DFT results

Task: estimate the r2SCAN+rVV10 result for GeP (P-3m1).
Answer: formation energy 0.00 eV atom⁻¹
When GeP (C2/m) is measured, the formation enthalpy is -21 kJ/mol (298.15 K).

Task: estimate the r2SCAN with HSE06 band edges result for Mg_{La} in Bi2La4O9 (#1) (Wyckoff position 1a (0, 0, 0)) (remark: further charges may be stable).
Answer: (−1/0) acceptor level above the valence band 1.11 eV and (−1/0) acceptor level below the conduction band 2.50 eV

Q: What does DFT-r2SCAN give for the (201) surface of W2FeB2 (P4/mbm) (ending in B over W)?
A: The direction-averaged surface stress (tensile positive) is 4.7 N/m.

Task: estimate the DFT-r2SCAN result for a dilute W solute in ZrSi2 (Cmcm) (remark: it replaces Zr).
Answer: ΔH_soln (at solute saturation) 1.88 eV and volume change -8.3 Å³ per solute atom

Task: estimate the r2SCAN+rVV10 result for the (10-110) surface of TlErS2 (R-3m) (ending in S over TlEr, from the bulk band edges) (remark: 4f levels left out).
Answer: ionization energy 4.78 eV

Task: estimate the r2SCAN+U result for a randomly substituted solid solution of NixCo1−xTa2O6 (x = 0.5) (#136).
Answer: heat of mixing 0.1 meV atom⁻¹, regular solution parameter Ω 0.005 eV per shared site, net spin magnetic moment per atom 0.00 μB/atom, D_calc 8.36 g cm⁻³ and unit-cell volume increase over the Vegard value 0.0 %

Q: What does DFT-r2SCAN give for the (110) surface plane of Ir3Ba2O9 (#197) (outermost layer O, subsurface Ir and, on the other side, outermost layer O, subsurface O)?
A: The average surface energy is 1.08 J m-2 and the tensile surface stress averaged over both faces and all in-plane directions is 0.1 N/m.

Task: estimate the DD-RSH-CAM result for Zr_{Sr} in tetragonal ZrSrO3 (remark: further charges may be stable; The perfect crystal gains by a distortion that a defect or a carrier set off in another calculation, so it is probably unstable at 0 K, and these numbers are for the undistorted form).
Answer: (+1/+2) double donor level above the valence band 5.29 eV, (+1/+2) double donor level below the conduction band 1.19 eV, (0/+1) donor level above the valence band 5.83 eV and (0/+1) donor level below the conduction band 0.66 eV